Simulation summary

compound  space group  case  method  remark  result
NaLiO$_8$Cl$_2$  Amm2  (100) biaxial strain, ε = -2.4%  PET-OMat-S (machine-learned potential)  -  volume 13.2 Å³/atom
Sn4S3Te  R-3m  -  PET-OMAD-S (machine-learned potential)  -  lowest optical phonon at the zone centre (negative if imaginary) 27.74 cm⁻¹
Sn$_2$GeTe$_3$  P-3m1  -  GGA-PBEsol  -  lattice constant a 4.336 Å; lattice constant c 10.72 Å; density 6.592 g/cm³; mean distance to the nearest neighbour 3.051 Å; shortest distance from Ge to its first shell of neighbours 2.978 Å; longest distance from Ge to its first shell of neighbours 2.978 Å
cesium silver bismuth bromide double perovskite  -  -2.25% strain along [111], no Poisson relaxation  GLLB-SC  -  hole mass (harmonic mean over directions) 0.380 m_e
PtCoPd$_6$  R-3m  constrained to the PtCoNi$_6$ lattice  GGA-PBEsol  -  mean distance to the nearest neighbour 2.390 Å; mean distance from the Pd site to its 14 nearest neighbours 2.601 Å
Bi2PbTiO6  Pmm2  -  MACE-MPA-0 (machine-learned potential)  -  lowest optical phonon at the zone centre (negative if imaginary) -160.7 cm⁻¹
YIn2Ga9N12  P1  -1.5% biaxial strain in the (010) plane  GGA-PBE  -  longest distance from In to its first shell of neighbours 2.183 Å; strain normal to the (010) plane 1.143 %
NbAsO$_5$ (niobium oxide arsenate)  P4/nmm  constrained to the NbPO$_5$ lattice  GGA-PBEsol  doubtful  hole mass (harmonic mean over directions) 1.832 m_e
ordered TiHg$_{0.5}$Cd$_{0.5}$  Fm-3m  -  MACE-MPA-0 (machine-learned potential)  without LO-TO splitting  highest zone-center phonon frequency 172 cm-1
ordered K$_{0.5}$Na$_{0.5}$H  P4/mmm  +4.5% shear deformation between [110] and [001]  DFT-LDA  -  static dielectric constant 92.0
Li$_2$TaAsO$_6$  R-3  -  GGA-PBE  -  shear modulus (Hill average) 112.4 GPa; Young's modulus (Hill average) 273.6 GPa; elastic constant C11 297.6 GPa; elastic constant C12 53.48 GPa; elastic constant C13 115.7 GPa
PbCdS$_2$  P3m1  P = 4.5 GPa  PBE0  -  calculated smallest direct gap 3.084 eV